crystal; system; functional; remark; result
gaseous COI2⁻; doublet, anion of: diiodooxocarbon; ωB97X-D3(BJ); -; "C-O distance 1.145 Å; C-I distance (center to ligand) 2.630 Å; I-C-I angle 121 degrees; I-C-O angle 119 degrees"
gaseous CF3CHCHC(CF3)O; -; PBE0-D3(BJ); -; "C-O distance 1.20 Å; shortest C-C distance 1.320 Å; longest C-C distance 1.55 Å; C-H distance 1.08 Å; shortest C-F distance 1.320 Å; longest C-F distance 1.34 Å"
gaseous ClCO⁻; singlet, in loosely held pieces, anion of: chloroformyl radical; ωB97X-D3(BJ); -; "C-O distance 1.131 Å; C-Cl distance 3.057 Å; Cl-C-O angle 100 degrees"
gaseous HCOCl⁻; doublet, in loosely held pieces, anion of: formyl chloride; ωB97X-D3(BJ); -; "C-O distance 1.184 Å; C-H distance 1.148 Å; C-Cl distance 3.279 Å"
gaseous C(OH)⁺; singlet, cation of: hydroxocarbon; ωB97X-D3(BJ); -; C-O distance 1.155 Å
product complex of the gas-phase reaction Al(CH3CH(CH3)O)(CH3)2 + Si(OCH3)(OSiH3)3 → Al(OSi(OSiH3)3)(CH3)2 + CH3CH(CH3)OCH3; "singlet; second reactant: a molecular model of a methoxy group; surface modeled: silica"; ωB97X-D3(BJ); -; "C-O distance (bond that the reaction forms) 1.43 Å; C-O Mayer bond order (bond that the reaction forms) 0.85"
gaseous CO2⁻; doublet, anion of: carbon dioxide; ωB97X-D3(BJ); the ion is at best metastable; "C-O distance (center to ligand) 1.230 Å; O-C-O angle 137 degrees"
the transition state of the gas-phase reaction Si(CH3)3(OCH3) + Si(OCH3)(OSiH3)3 → Si(CH3)3(OSi(OSiH3)3) + CH3OCH3; "singlet path; second reactant: a molecular model of a methoxy group; surface modeled: silica"; ωB97X-D3(BJ); -; "C-O distance (forming bond) 1.98 Å; C-O Mayer bond order (forming bond) 0.34"